1. ThNi2B2C (#139), substitutional Fe impurity at the Ni site, 1/10 substitution: MACE-MPA-0 (machine-learned potential) substitutional energy 0.3 eV
2. BeZn3S4 (#156), substitutional P impurity at the S site (site 2 of 4), 1/16 substitution: PET-MAD-S 1.6 (machine-learned potential) substitutional energy 2.6 eV
3. α-LiSiNO, substitutional Mn impurity at the Li site, 1/8 substitution: r²SCAN (remark: doubtful: it includes the strain energy of another functional's geometry) substitutional energy 3.9 eV
4. 1T-HfSe2 (P-3m1), Bi substituting for Se, 1 in 18: PBE+D3(BJ) (remark: doubtful) substitutional energy 2.6 eV
5. rock-salt NaBr (#225), substitutional Se impurity at the Br site, 1/16 substitution: PBE substitutional energy 3.0 eV
6. Hf2Si2SeS (#99), substitutional Te impurity at the S site, 1/4 substitution: PBEsol (remark: doubtful: it includes the strain energy of another functional's geometry) substitutional energy 2.6 eV
7. PtPdSi2 (#11), substitutional As impurity at the Si site (site 1 of 2), ε_biaxial = -3%, strain plane (010) in the ordered-cell basis, doping level 1/16: r2SCAN+D3(BJ)-ATM substitutional energy 1.0 eV
8. HfSSe, substitutional I impurity at the Se site (site 1 of 3) in a sheet, 1/9 substitution: PBE (remark: doubtful: it includes the strain energy of another functional's geometry) substitutional energy 0.5 eV